Calculated properties

Formula & Space group & Method & Remark & Total energy with respect to the Pc structure [meV atom⁻¹] \\
\hline
HfZrO$_4$ & Cmmm, orthorhombic & LAK & doubtful: it includes the strain energy of another functional's geometry & 27.68 \\